First-principles data

Q: What does r²SCAN+U give for Fe1 Mn3 O8 Rb1 (Cm)?
A: The ΔE to next VB (same spin) is 0.17 eV.

Task: estimate the r²SCAN+U result for Ca1 F1 Mg1 Mn1 O4 (C2/c).
Answer: ΔE to next VB (same spin) 0.13 eV

Task: estimate the r²SCAN+U result for Ba2CaMnFe2F14 (C2/c).
Answer: ΔE to next VB (same spin) 0.00 eV and separation of the valence-band edges of the two spin channels 2.14 eV

Q: What does r²SCAN+rVV10 give for Cl6 Fr2 Pu1 Rb1 (Fm-3m)?
A: The ΔE to next VB (same spin) is 0.25 eV and the separation of the valence-band edges of the two spin channels is 2.82 eV.

Q: What does DFT (r2SCAN) give for K2LiRuF6 (I4/mmm)?
A: The ΔE to next VB (same spin) is 0.00 eV.

Task: estimate the DFT (r2SCAN) result for Cs1 F6 Rh1 (R-3).
Answer: ΔE to next VB (same spin) 0.52 eV

Q: What does r²SCAN+U give for Ba1 Dy2 Mn1 O5 (Pnma)?
A: The ΔE to next VB (same spin) is 0.00 eV.

Task: estimate the r²SCAN+rVV10 result for C10H14MnO9 (P-1).
Answer: ΔE to next VB (same spin) 0.27 eV